a-InGaZnO4 (low density, 5.24 g/cc), O atom (bonded to 2 In and 1 Ga; 3.88 Å from the defect) at interstitial H (charge +1; as a hydroxyl; nearest metals Zn at 2.4 Å, In at 2.6 Å, Zn at 2.6 Å, Zn at 2.8 Å and In at 2.9 Å)
functional: HSE06 on r2SCAN geometries
remark: such values missed their lab check; a learned potential made the glass
quadrupole coupling C_Q of ¹⁷O: 5.91 MHz